First-principles data

According to r2SCAN meta-GGA, the (001) surface of MoCo2 in Cmcm (8.2 Å film) (remark: doubtful) has a work function φ of 4.72 eV.